DFT results

## BaCoF$_{4}$ [No. 36]
r²SCAN+D3 results
spin moment of cobalt: 2.56 μ_B
observed: ordered moment = 3.4 μB (for Co, 4.7 K)

## alpha-FeP4 [P21/c]
vdW-DF-cx results
cell parameter a: 4.595 Å
b-axis lattice constant: 13.606 Å
unit-cell edge length c: 6.966 Å
β: 101.51 deg